DFT results

Q: What does RPBE on rescaled r2SCAN geometries give for a Br_i center in MoN (No. 62) (another low-energy configuration, substitutional Br on the N sublattice with the ejected N left off-lattice, Br with 6 Mo and 9 N neighbors and 0.12 Å from the closest N site of the perfect crystal) (remark: not checked against measurements; the small cell strains the interstitial, raising its energy)?
A: The relative energy (above r2SCAN's most stable site, which has Br next to 6 Mo and 8 N, host N displaced off the lattice sites; without zero-point energy) is 0.34 eV.

Q: What does r2SCAN give for a Cl_i center in IrO2 (No. 136) (another low-energy configuration, substitutional Cl on the O sublattice with the ejected O left off-lattice, Cl with 3 Ir and 5 O neighbors and 0.38 Å from the closest O site of the perfect crystal) (remark: not checked against measurements)?
A: The relative energy (above r2SCAN's most stable site, which has Cl next to 3 Ir and 2 O, host O displaced off the lattice sites; without zero-point energy) is 0.09 eV.

Q: What does RPBE give for a Cl_i center in Fe (No. 229) (ferromagnetic state, another low-lying configuration, 5-fold Fe-coordinated Cl, offset by 1.47 Å from the nearest ideal Fe position) (remark: not checked against measurements; the small cell strains the interstitial, raising its energy)?
A: The relative energy (above RPBE's most stable site, which has Cl next to 6 Fe; without zero-point energy) is 0.15 eV.

Q: What does PBEsol on rescaled r2SCAN geometries give for a P_i center in ZrSi2 (No. 63) (another low-energy site, P kicks out an Si and takes its site, P next to 3 Si and 4 Zr, host Si displaced off lattice sites, 0.36 Å from the nearest ideal Si site) (remark: not checked against measurements)?
A: The relative energy (above r2SCAN's most stable site, which has P next to 3 Si and 4 Zr, host Si displaced off the lattice sites; without zero-point energy) is 0.07 eV.

Q: What does r2SCAN+rVV10 on rescaled r2SCAN geometries give for interstitial C in V2N (P-31m) (another low site, C takes a site of N and pushes that atom out, C next to 6 V, host N displaced off the lattice sites, 0.02 Å from the nearest ideal N site) (remark: not checked against measurements; the lowest interstitial has a host atom off its site, which may take a high barrier to reach)?
A: The relative energy (above r2SCAN's most stable site, which has C next to 6 V and 1 N, host N displaced off the lattice sites; without zero-point energy) is 0.15 eV.

Q: What does RPBE on rescaled r2SCAN geometries give for a He_i center in Al3Ru2 (No. 139) (additional low-energy He_i geometry, neighbours Al ×1 and Ru ×1, nearest pristine-lattice Al site at 1.14 Å) (remark: not checked against measurements)?
A: The relative energy (above r2SCAN's most stable site, which has He next to 2 Ru; without zero-point energy) is 0.11 eV.

Q: What does RPBE on rescaled r2SCAN geometries give for interstitial He in CoSi (P213) (another low site, He next to 1 Co and 3 Si, 1.51 Å from the nearest ideal Co site) (remark: not checked against measurements)?
A: The relative energy (above r2SCAN's most stable site, which has He next to 2 Co and 1 Si; without zero-point energy) is 0.07 eV.

Q: What does RPBE on rescaled r2SCAN geometries give for a F_i center in Nb4N3 (No. 139) (additional low-energy F_i geometry, neighbours Nb ×6 and N ×5, nearest pristine-lattice Nb site at 1.90 Å) (remark: not checked against measurements; the lowest interstitial has a host atom off its site, which may take a high barrier to reach)?
A: The relative energy (above r2SCAN's most stable site, which has F next to 6 Nb and 6 N, host N displaced off the lattice sites; without zero-point energy) is 0.29 eV.

Q: What does r2SCAN+rVV10 on rescaled r2SCAN geometries give for interstitial Cl in Mo3Si (Pm-3n) (another low site, Cl next to 1 Si and 3 Mo, 1.39 Å from the nearest ideal Si site) (remark: not checked against measurements)?
A: The relative energy (above r2SCAN's most stable site, which has Cl next to 1 Si and 3 Mo; without zero-point energy) is 0.07 eV.

Q: What does r2SCAN+rVV10 on rescaled r2SCAN geometries give for a Br_i center in RhSi (No. 62) (another low-energy configuration, substitutional Br on the Si sublattice with the ejected Si left off-lattice, Br with 6 Rh and 3 Si neighbors and 0.09 Å from the closest Si site of the perfect crystal) (remark: not checked against measurements; the lowest interstitial has a host atom off its site, which may take a high barrier to reach; the small cell strains the interstitial, raising its energy)?
A: The relative energy (above r2SCAN's most stable site, which has Br next to 6 Rh and 4 Si, host Si displaced off the lattice sites; without zero-point energy) is 0.08 eV.